Computed values

Calculations on Na2Li2AgCl3Br2 [Imm2, no. 44] with DFT-r2SCAN (remark: doubtful: it includes the strain energy of another functional's geometry) yield a ΔH_mix relative to Na4AgCl3Br2 (Immm) and Li4AgCl3Br2 (Immm) of 12.35 meV atom⁻¹.